Computed values

According to GGA-PBEsol, neutral Al on the Pt site (Al_Pt) (5-fold site) in BaPt₂Al₂ [P4/nmm] (30-atom cell) has a density of states within about 0.4 eV of the Fermi energy of 0.561 states/eV per atom.
At the r²SCAN level, Cu substituting for Ag (site 2 of 2) in Ag3SnSe4 [I-42m] (1 in 12) shows a density of states within about 0.4 eV of the Fermi energy of 0.538 states/eV per atom.
According to r²SCAN+SOC, Au2Al [Pnma] has a density of states within about 0.4 eV of the Fermi energy of 0.215 states/eV per atom.
According to optB88-vdW, WTi₈CrC₁₀ [C2/m] has a density of states within about 0.4 eV of the Fermi energy of 0.286 states/eV per atom, a spin polarization near EF of 12.60 % and a largest atomic spin magnetic moment of 1.651 μB.
At the LDA level, Fe substituting for Co (site 1 of 3) in Co2Pt3Ni [P4/mmm] (25% Fe) shows a density of states within about 0.4 eV of the Fermi energy of 1.266 states/eV per atom, a spin polarization near EF of -30.55 %, a total magnetic moment per cell of 11.17 μB and a largest atomic spin magnetic moment of 2.779 μB.
According to HISS, a neutral Mo-on-Nb antisite in Nb2Mo3Si10 [Fmmm] (45-atom cell) has a density of states within about 0.4 eV of the Fermi energy of 0.192 states/eV per atom.
According to r²SCAN, Sc substituting for Ni (Sc_Ni) in Cu3Au-type PtNi₃ (1 in 24) has a density of states within about 0.4 eV of the Fermi energy of 1.096 states/eV per atom, a spin polarization near EF of -70.07 % and a largest atomic spin magnetic moment of 0.945 μB.
At the r²SCAN+SOC level, Ba₂Pd₄AuGe₃ [P4̄m2] shows a density of states within about 0.4 eV of the Fermi energy of 0.514 states/eV per atom.
At the SCAN level, Fe₆SiGe₂ [P6̄2m] shows a density of states within about 0.4 eV of the Fermi energy of 0.449 states/eV per atom, a spin polarization near EF of -62.11 % and a largest atomic spin magnetic moment of 2.543 μB.
At the HSE12s+SOC level, Nb4CoRh3 [Fmm2] (remark: doubtful: the cells may be in different spin or electronic states, so their differences needn't come from the stated change) shows a density of states within about 0.4 eV of the Fermi energy of 0.761 states/eV per atom.
At the HSE level, As substituting for Sn in Pd9CuSn2 [P4/mmm] (1 in 4) shows a density of states within about 0.4 eV of the Fermi energy of 0.543 states/eV per atom.
At the r²SCAN level, Eu substituting for Ca (Eu_Ca) in CaCuF₅ [P1̄] (1 in 4) (remark: not the ground state) shows a density of states within about 0.4 eV of the Fermi energy of 0.111 states/eV per atom, a spin polarization near EF of -29.95 %, a total magnetic moment per cell of 13 μB and a largest atomic spin magnetic moment of 5.977 μB.
At the r²SCAN level, Cu₂HgSnSe₄ [Amm2] shows a density of states within about 0.4 eV of the Fermi energy of 0.295 states/eV per atom.
According to r²SCAN, a neutral Al-on-In antisite in MgInAl [P4/nmm] (54-atom cell) (remark: doubtful) has a density of states within about 0.4 eV of the Fermi energy of 0.441 states/eV per atom.
According to optB88-vdW, neutral Se on the S site (Se_S) (site 3 of 7) in TaMo₃S₇Se [P3m1] (48-atom cell) has a density of states within about 0.4 eV of the Fermi energy of 0.194 states/eV per atom.
According to GGA-PBEsol, Pb substituting for Mg (Pb_Mg) (13-fold site) in Mg₂Hf₂Pt₃ [R3m] (1 in 8) has a density of states within about 0.4 eV of the Fermi energy of 0.426 states/eV per atom.